Simulation summary

An In atom (bonded to 6 O; to 5 O without the defect; 3.54 Å from the defect) at an O vacancy (charge 0; the missing O was bonded to 2 In, 1 Ga and 1 Zn; nearest metals Zn at 1.6 Å, Ga at 1.7 Å, In at 2.4 Å, In at 2.6 Å and In at 3.5 Å) in a-InGaZnO (In:Ga:Zn = 2:3:1) was studied in r²SCAN (remark: not checked against measurements; a learned potential made the glass; with the core hole its sign may differ), where its initial-state contribution to the In 1s binding energy shift from the average over In atoms in the defect-free film equals 0.24 eV and its In 1s BE shift (initial state only, same atom, defective minus pristine) equals 0.06 eV.